Computed values

optB88-vdW//rev-vdW-DF2 run on atomic chlorine adsorbed on the Al-terminated (110) surface of Al3Ta with 2.9 preadsorbed iodine atoms per nm², 1.4 nm² surface supercell (remark: the same calculation in rev-vdW-DF2 missed its lab check on clean surfaces) finished: energy of adsorption (negative = exothermic) = -3.69 eV, shift in adsorption energy vs. the clean surface (positive if weaker) = 0.21 eV
detailed balance with unit sticking on r2SCAN+rVV10//rev-vdW-DF2 run on adsorbed AlCl3 on Al-terminated Ni2Al3(10-11) (remark: the same calculation in rev-vdW-DF2 missed its lab check on binding energies) finished: log₁₀ of the desorption rate coefficient in s⁻¹ at 200 °C = -11.2, log₁₀ of the desorption rate coefficient in s⁻¹ at 300 °C = -6.4, log₁₀ of the desorption rate coefficient in s⁻¹ at 400 °C = -3.1
HSE06 on r2SCAN geometries run on amorphous ternary oxide containing indium and zinc in a mole ratio of 2 to 1, O atom (bonded to 2 In and 2 Zn; 3.91 Å from the defect) at an O vacancy holding two H (charge +2; as one H on metal and a hydroxyl; the missing O was bonded to 4 In; nearest metals In at 2.1 Å, In at 2.3 Å, In at 2.3 Å, In at 2.7 Å and Zn at 3.7 Å) (remark: such values missed their lab check; a learned potential made the glass) finished: ¹⁷O quadrupole coupling constant (C_Q) = 2.52 MHz
r2SCAN+rVV10 run on clean AlN(10-10) slab, N atom (in C6H18N3Ti; bonded to 2 C and Ti) of the adsorbed product of the step Ti(NMe2)4 → Ti(NMe2)3* + NMe2*, adsorbate coverage of 1.08 per nm² (remark: the product may have lower forms) finished: smallest bonded N–C distance = 1.44 Å, length of the longest nitrogen–carbon bond = 1.45 Å, length of the N–Ti bond = 1.93 Å, Δz above the uppermost heavy atom of the adsorbate-free surface = 3.4 Å
r2SCAN-D4/SMD//B3LYP-D4 run on water attack on cluster-modeled GaP (Ga(OH)2(H2O)-PH2) with Ga-P bond rupture in aqueous solution, hydrolysis in pure water, 2 additional explicit water molecules (remark: this method missed its lab check; includes the metal's uptake of water; the metal may hold too few waters) finished: G(intermediate) − G(separated reactants) at 25 °C (bond intact, no new metal-bound group other than water) = 1.4 kJ mol⁻¹
r2SCAN on r2SCAN+rVV10 geometries run on amorphous-phase Si2N2O, one H2O molecule, at one cell's bottleneck, in a ring of 6 Si, 4 N and 2 O atoms, centred 1.89 Å from the nearest atom of the undisturbed glass, closest contact H to O 1.29 Å (remark: not checked against measurements; a learned potential made the glass; for the intact gas, which may also react with the glass) finished: Ea for permeation (highest transition state on the easiest route through the glass vs. the free gas) = 3.03 eV, migration barrier from the lowest-energy site to the highest saddle point on the most favorable path through the glass = 3.53 eV
optB88-vdW//rev-vdW-DF2 run on SiFN(CH3)2(ads) on HfSi(210) (Si-term., b < c < a) (remark: the same calculation in rev-vdW-DF2 missed its lab check) finished: formation energy with respect to gaseous CH4, NH3, SiH4, HF and H2 = -1.13 eV
RPBE on rescaled r2SCAN geometries run on Al3Hf (space group I4/mmm, tetragonal), free-standing (101) nanofilm (thickness 0.45 nm), tI8 D0₂₂ lattice, 5-layer slab cut 0.90 Å above the next Al layer, Al termination top and bottom, at 300 K, current parallel to [010] (remark: not checked against measurements) finished: G_ball/W (ΔEF = -0.2 eV) = 3.13 G₀/nm, G_ball/W (ΔEF = -0.1 eV) = 3.24 G₀/nm, G_ball/W (ΔEF = +0.1 eV) = 5.36 G₀/nm, G_ball/W (ΔEF = +0.2 eV) = 5.58 G₀/nm
r2SCAN+rVV10 run on Si(100)-(2×1), with one H on each dimer atom, C atom (in C5H5; bonded to H and 2 C, and to Si of the surface) of the adsorbed product of the step Si-H* + CoCp2 → Si-C5H5* + CoH(C5H5), coverage 0.85 per nm² (remark: the product may have lower forms) finished: length of the C–H bond = 1.09 Å, length of the C–C bond = 1.48 Å, adsorbate–surface C–Si bond length = 1.93 Å, Δz above the uppermost heavy atom of the adsorbate-free surface = 1.8 Å
HSE run on theta-alumina (space group C2/m, monoclinic), N substitutional on O, O site, CN = 4 (Al), d_avg = 1.93 Å, M = 1 μB (q = 0), 0 μB (q = -1), metastable at q = 0 (remark: such energies were too low in their lab check) finished: vertical transition energy for radiative electron capture, initial charge state 0 = 2.95 eV, optical ionization energy (vertical) for electron detrapping from charge -1 = 6.13 eV, vertical optical emission energy, defect to valence band, charge -1 before capture = 0.45 eV, E_abs for hole photoemission to the valence band from q = 0 (vertical) = 3.63 eV
r2SCAN+rVV10 run on one Zr atom on free-standing monolayer 1H-MoSe2 with a vacancy of one Mo and all its six Se neighbours, at the transition state for passing through finished: normal distance to the central plane of the 2D layer = 0.01 Å, Bader charge of Zr = 1.71 e, Hirshfeld magnetic moment of Zr = 0.01 Bohr magnetons, total spin moment of the cell = 2 Bohr magnetons, shortest Zr–Se distance d_min = 2.73 Å, shortest Zr–Mo distance d_min = 3.21 Å
r2SCAN+rVV10 run on short-circuited W(110)/wurtzite Al0.67Sc0.33N(0001)/W(110) capacitor, 10 cation planes thick, ordered alloy with zigzag chains of the rarer cation, bcc W strained to fit the film, abrupt single-domain model, at the interface that the polarization points toward (remark: not checked against measurements) finished: N_contacts/A for N(film)–W(electrode) = 1.2 per nm², closest N(film)···W(electrode) contact = 2.68 Å, mean contact distance between the film's nitrogen and the electrode's tungsten atoms = 2.68 Å, N_contacts/A for Al(film)–W(electrode) = 19.3 per nm², closest Al(film)···W(electrode) contact = 2.75 Å, mean contact distance between the film's aluminum and the electrode's tungsten atoms = 3.03 Å
r2SCAN+rVV10 run on a shorted capacitor of polar (Pca21) Hf0.5Zr0.5O2 (001) between N-ended TiN(111) electrodes, 8 cation planes thick, ordered alloy, rock-salt TiN strained to fit the film, abrupt single-domain model, polarization counted from cubic fluorite, with 1/2 O added for each outermost cation at its top interface, polarized toward the top interface, at the interface that the polarization points toward (remark: not checked against measurements; an electrode reconstructed) finished: N_contacts/A for O(film)–Ti(electrode) = 5.0 per nm², closest O(film)···Ti(electrode) contact = 1.84 Å, mean contact distance between the film's oxygen and the electrode's titanium atoms = 1.86 Å, N_contacts/A for Hf(film)–Ti(electrode) = 5.0 per nm², closest Hf(film)···Ti(electrode) contact = 3.42 Å, mean contact distance between the film's hafnium and the electrode's titanium atoms = 3.54 Å
PBEsol on rescaled r2SCAN geometries run on tantalum nitride (space group P-6m2, hexagonal), free-standing (10-10) nanofilm (thickness 3.05 nm), thickness: 24 atomic layers, surfaces: nonequivalent, top termination: Ta, temperature: 300 K, current direction: [1-210] (remark: not checked against measurements) finished: G_ball/W (ΔEF = -0.2 eV) = 13.9 G₀/nm, G_ball/W (ΔEF = -0.1 eV) = 13.0 G₀/nm, G_ball/W (ΔEF = +0.1 eV) = 9.11 G₀/nm, G_ball/W (ΔEF = +0.2 eV) = 7.01 G₀/nm
r2SCAN on HSE06 geometries run on zircon-type hafnium silicate, Sn substitutional on Hf, charge +1, spin 1/2, about C1 symmetry, nucleus: O with 1 Si at 1.61 Å, 1 Sn at 2.22 Å and 1 Hf at 2.26 Å, 2.52 Å from the atom with the most spin (remark: in a test radical the isotropic part was over 25% off the all-electron value) finished: Fermi contact hyperfine coupling a_iso of ¹⁷O = -5.37 MHz, uniaxial hyperfine constant b of the oxygen-17 nucleus (A∥ = a + 2b) = -8.89 MHz
RPBE+D4 run on diffusion of the interstitial O along the coincidence interface of tetragonal MoSi2(110) with two sheets of graphene, 4:13 surface unit cell match, twist angle 13.9°, graphene strain 2.1% and 1.8% (remark: the same calculation in r2SCAN missed its lab check; an idealized interface) finished: Em along [-111] = 0.62 eV, in-plane diffusion barrier ⊥ [-111] = 0.62 eV, lowest activation energy for migration along the boundary minus that in the bulk = -0.20 eV, migration barrier in the easiest direction minus the bulk's, plus the segregation energy = -4.54 eV